DFT results

YPdZn (P-62m)
functional: r2SCAN+D3(BJ)
heat of formation: -0.76 eV/atom

trigonal Cd9Se3Te5S (P31m), middle pair
functional: B1WC
remark: doubtful: it includes the strain energy of another functional's geometry
pair interaction energy (negative = attractive): -0.066 eV

Heusler TiPd2Al (Fm-3m), Hf_Ti center, 1 in 8
functional: HSE06
substitution energy E_sub: -0.28 eV

triclinic Ir3RhP8 (P1)
functional: r2SCAN
hole effective mass (harmonic mean over directions): 0.358 mₑ
median photon energy of the optical transitions: 4.239 eV
mixing enthalpy with respect to P21/c RhP2 and P21/c IrP2: -0.643 meV atom⁻¹